First-principles data

| compound | symmetry | system | theory | result |
|---|---|---|---|---|
| Bi2Te3-type In₂Te₃ | - | substitutional Au impurity at the In site (AuIn), 25% Au doping | r2SCAN+D3(BJ) | electronic density of states near the Fermi level (within about 0.4 eV) 0.384 states/eV per atom |
| intermetallic Sc₄RuCo | I422 | neutral Sc-on-Co antisite defect (ScCo), supercell of 24 atoms | HSE | electronic density of states near the Fermi level (within about 0.4 eV) 0.757 states/eV per atom |
| Mn8Co10NiPd | I4/mmm | - | GGA-PBEsol | electronic density of states near the Fermi level (within about 0.4 eV) 1.136 states/eV per atom; spin polarization near E_F 26.26 %; maximum local spin moment 2.704 Bohr magnetons; mixing enthalpy with respect to P4/mmm Mn₄Co₅Ni and P4/mmm Mn₄Co₅Pd 8.341 meV per atom |
| Sc3ZrGe2C2 | P3m1 | - | r2SCAN+SOC | electronic density of states near the Fermi level (within about 0.4 eV) 0.261 states/eV per atom |
| intermetallic Nb₇Mo | I4/mmm | - | GGA-PBEsol | electronic density of states near the Fermi level (within about 0.4 eV) 1.244 states/eV per atom |
| NbMo₂RuN₄ (niobium molybdenum ruthenium nitride) | P3m1 | neutral Ru vacancy (VRu), supercell of 32 atoms | SG4 | electronic density of states near the Fermi level (within about 0.4 eV) 0.404 states/eV per atom |
| Ti₃Ta₂Al₂C₃ (titanium tantalum aluminum carbide) | R3̄m | - | HISS | electronic density of states near the Fermi level (within about 0.4 eV) 0.237 states/eV per atom |
| Si₄C₃Sn | R3m | - | GFN1-xTB (tight binding) | electronic density of states near the Fermi level (within about 0.4 eV) 0.116 states/eV per atom |
| ScNb₂Si₂ (scandium niobium silicide) | P4/mbm | neutral Si vacancy (VSi), supercell of 30 atoms | DFT-LDA | electronic density of states near the Fermi level (within about 0.4 eV) 0.677 states/eV per atom |
| intermetallic TiCo | Pm3̄m | - | r²SCAN | electronic density of states near the Fermi level (within about 0.4 eV) 0.647 states/eV per atom; spin polarization near E_F 63.14 %; maximum local spin moment 1.285 Bohr magnetons |
| intermetallic TiNi₂Cu | P4/mmm | substitutional Pt impurity at the Ni site (PtNi), 25% Pt doping | GGA-PBEsol | electronic density of states near the Fermi level (within about 0.4 eV) 0.496 states/eV per atom |
| LaYZnAl | F-43m | - | AM05 | electronic density of states near the Fermi level (within about 0.4 eV) 0.788 states/eV per atom |